Calculated properties

a-InGaZnO4, Ga atom (bonded to 4 O at 1.84 to 1.86 Å), defect-free, quenched sample 3 | LAK on r2SCAN geometries (remark: such values missed their lab check; a learned potential made the glass; the sign means little, as η is near 1) | ⁷¹Ga quadrupolar coupling constant C_Q: 10.9 MHz